DFT results

Calculations on the reaction O-H* + GaMe3 → O-GaMe2* + CH4 (GaMe3 = trimethylgallium) at a full inhibitor layer of (dimethylamino)trimethylsilane (bound by SiMe3(NMe2) + H* → SiC3H9* + C2H7N; 2.7 per nm²) on amorphous Al2O3 with 7.2 OH per nm² (1.11 nm² cell, gas at 10 Pa) with transition-state theory on rev-vdW-DF2//r2SCAN+rVV10 (remark: not checked against measurements; one patch of a glass that a learned potential made; the slab has a lower form; with estimated vibrations) yield a log10 of the net rate per site in s⁻¹ at 150 °C, ignoring competing reactions of -7.5, a log10 of the net rate per site in s⁻¹ at 250 °C, ignoring competing reactions of -6.5 and a log10 of the net rate per site in s⁻¹ at 350 °C, ignoring competing reactions of -5.7.
Calculations on the reaction O-H* + Hf(NMe2)4 → O-Hf(NMe2)3* + HNMe2 (Hf(NMe2)4 = tetrakis(dimethylamido)hafnium) at a full inhibitor layer of tris(dimethylamino)(methyl)silane (bound by SiMe(NMe2)3 + H* → SiC5H15N2* + C2H7N; 1.4 per nm²), less one molecule per cell, on amorphous SiO2 surface with an OH density of 4.1 nm⁻² (10 Pa gas pressure, 1.45 nm² cell) with transition-state theory on ωB97M-V//r2SCAN+rVV10 (remark: not checked against measurements; an upper limit; one patch of a glass that a learned potential made; other bonds change too; the slab has a lower form; with estimated vibrations) yield a log10 of the net rate per site in s⁻¹ at 150 °C, ignoring competing reactions of 4.1, a log10 of the net rate per site in s⁻¹ at 250 °C, ignoring competing reactions of 4.1 and a log10 of the net rate per site in s⁻¹ at 350 °C, ignoring competing reactions of 4.0.